Calculated properties

At the r²SCAN level, ZnRu2U (P4/mmm) shows a principal EFG component Vzz at the Ru site of -9.82 ×10²¹ V/m², a Ru-site field-gradient asymmetry parameter of 0.22, a Ru quadrupolar coupling constant CQ (absolute value) of 109 MHz, a highest NQR transition frequency for Ru of 32.5 MHz, a principal EFG component Vzz at the Zn site of -0.23 ×10²¹ V/m² and a Zn-site field-gradient asymmetry parameter of 0.00.